Simulation summary

Crystal, Symmetry, System, Theory, Remark, E_vac − E_VBM [eV], measured
CdSe, P42/mnm, "(0 0 1) surface plane, d_slab = 4.3 Å", r²SCAN, -, 6.24, "CdSe (wurtzite, P63mc): ionisation energy = 6.5 eV"
Ga2TeS, C2/m, "sheet, 2 layers", HSE06+D3, -, 5.70, -
KMnCl3, P4/mbm, "(1 0 0) surface plane, d_slab = 10.3 Å", BLYP, not the ground state, 5.07, -
Cd2Zn3S5, Cm, "(010) surface, 3.9 Å film", r2SCAN+D3(BJ), -, 6.27, -
CdSiSb2, I-42d, "(110) surface, 9.0 Å film", GGA-PBEsol, -, 4.67, -
MgPb3SnS5, R3m, "(11-20) surface plane, d_slab = 8.1 Å", TASK, "doubtful: the cells may differ in a second way, such as a distortion that only some of them made, so their differences needn't come from the stated change", 4.68, -
Ba3ZnN2O, P4/mmm, "(1 1 0) surface plane, d_slab = 14.4 Å", LDA, -, 2.70, -
NaBTiO4, I-4, "(1 0 0) surface plane, d_slab = 12.3 Å", BLYP, -, 4.64, -
Pb4CdTe5, C2/m, "(1 0 0) surface plane, d_slab = 7.7 Å", vdW-DF, -, 4.54, -
Al2BAs3, I-4m2, "(1 0 0) surface plane, d_slab = 7.5 Å", N12-SX, -, 5.08, -
MgSn7O8, Amm2, "atomically thin sheet, 1 monolayer", rev-vdW-DF2, doubtful, 5.23, -
LaPTe, -, "film with its surfaces parallel to the (010) planes, ~8 Å thick, indexed on the ordered crystal's axes", HISS+SOC, -, 4.60, -
BaPb4Se5, Immm, "(0 1 0) surface plane, d_slab = 9.3 Å", r²SCAN, -, 4.58, -
La2NiTiO6, R-3, "(11-20) surface plane, d_slab = 5.6 Å", HISS, not the ground state, 6.47, -
Pb2HgO2Cl2, C2/m, "(0 1 0) surface plane, d_slab = 5.8 Å", sX-LDA, -, 6.54, -
SnSe3, P21/m, "(100) surface, 11.2 Å film", LDA, -, 4.97, -